native oxide of Co metal (wurtzite CoO(0001) model, 5.7 bridging OH groups per nm²), reaction Hf(NEtMe)4 → Hf(NEtMe)3* + NEtMe* (with further changes of bonds; Hf(NEtMe)4 = tetrakis(ethylmethylamido)hafnium), 1.40 nm² cell, gas at 10 Pa; transition-state theory on rev-vdW-DF2//r2SCAN+rVV10 (remark: this method missed its lab check on sticking probabilities; a higher saddle may lie on the way; includes a rearrangement of the surface; this method nearly closes the oxide's gap; with estimated vibrations); log10 of the surface reaction rate constant relative to the adsorbed state, k in s⁻¹, T = 250 °C 9.1